{"compound": "HfNbC", "space_group": "Pmn21", "method": "PBEsol", "formation energy per atom [eV per atom]": -0.60}
{"compound": "gamma-Mg₂GeO₄", "system": "-2% isotropic strain within the (001) plane", "method": "TASK", "theoretical electronic band gap [eV]": 5.46, "observed": "Mg2GeO4 (spinel, Fd-3m): optical gap = 5.1 eV (film, spectroscopic ellipsometry)"}
{"compound": "ordered Na₀.₅Li₀.₅CaSb₀.₂₅As₀.₂₅P₀.₅", "space_group": "Pm, No. 6", "method": "HSE06", "crystal density [g/cc]": 2.501, "mean nearest-neighbour (NN) spacing [Å]": 2.853, "lattice parameter a [Å]": 6.833, "b [Å]": 4.821, "c-axis lattice parameter [Å]": 9.648, "angle between the a and c axes of the conventional cell [deg]": 90.22}
{"compound": "KHBr2", "space_group": "R-3m", "system": "on the lattice of KHCl2", "method": "optPBE-vdW", "remark": "without LO-TO splitting", "ω_max(Γ) [cm^-1]": 1047}
{"compound": "Mg₄GeS₂O₃", "space_group": "Cm, No. 8", "method": "r2SCAN", "remark": "without LO-TO splitting", "ω_max(Γ) [cm^-1]": 623}
{"compound": "Cu₂CdSnSe₃Te", "space_group": "Cm, No. 8", "system": "-1% isotropic strain within the (010) plane", "method": "r2SCAN", "atomic volume [A^3/atom]": 25.6}
{"compound": "RbCdClBr₂", "space_group": "P2₁/m, No. 11", "method": "LAK", "remark": "doubtful", "harmonic mean of the directional hole effective masses [m_e]": 3.374}
{"compound": "Ca₃Mg₃Ag₂Au₄", "space_group": "Cm, No. 8", "method": "r2SCAN", "atomic volume [A^3/atom]": 22.3}
{"compound": "Sn₄Ge₂SeTe₅", "space_group": "P3m1, No. 156", "method": "PBEsol", "theoretical direct gap Eg,dir [eV]": 0.205}
{"compound": "OsRuP₄", "space_group": "P2/m, No. 10", "method": "r2SCAN", "harmonic mean of the directional hole effective masses [m_e]": 0.379}
{"compound": "Rh₃PtB₄", "space_group": "C222, No. 21", "method": "r2SCAN", "crystal density [g/cc]": 8.651, "mean nearest-neighbour (NN) spacing [Å]": 1.938, "lattice parameter a [Å]": 5.382, "b [Å]": 7.254, "c-axis lattice parameter [Å]": 5.379, "Pt–neighbour distance averaged over the 4 closest atoms [Å]": 2.140}
{"compound": "Al2Ir", "space_group": "P4/mmm", "method": "PET-OMAD-S (machine-learned potential)", "atomic volume [A^3/atom]": 16.9}
{"compound": "SrPb₂Te₃", "space_group": "P3̄m1, No. 164", "method": "AM05", "atomic volume [A^3/atom]": 35.1}
{"compound": "BiGaO₃", "space_group": "Cm, No. 8", "system": "+2% isotropic strain within the (001) plane", "method": "revM06", "theoretical direct gap Eg,dir [eV]": 6.241}
{"compound": "LuSbS", "space_group": "I4/mmm, No. 139", "system": "constrained to the LuSbSe lattice", "method": "MACE-MPA-0 (machine-learned potential)", "minimum optical phonon frequency ω_min at the Γ point (imaginary modes negative) [cm^-1]": -32.68}
{"compound": "Ga₂Al₄P₃Sb₃", "space_group": "P4̄m2, No. 115", "method": "PBEsol", "remark": "without LO-TO splitting", "ω_max(Γ) [cm^-1]": 410}